Simulation summary

Within r2SCAN, Mg2MnRuAs2 (Ibam, orthorhombic) is found to have a magnetic moment of 0.00 μ_B/atom. Within r2SCAN, Li2Rh2US6 (C2/m) is found to have a magnitude of ms(U) with SOC of 1.57 Bohr magnetons. Within r2SCAN, Nb12In3Si (Pmmm, orthorhombic) is found to have a small-sphere absorption in water over the 400–700 nm range of 11 μm²/μm³ and a small-sphere absorption in water over the 700–1350 nm range of 4.6 μm²/μm³. Within r2SCAN, Zr2Pt9Sn (P4/mmm, tetragonal) is found to have a tin 5p occupation number per atom of 2.5 and a Sn 5p-band center vs. EF (occupied states) of -5.35 eV.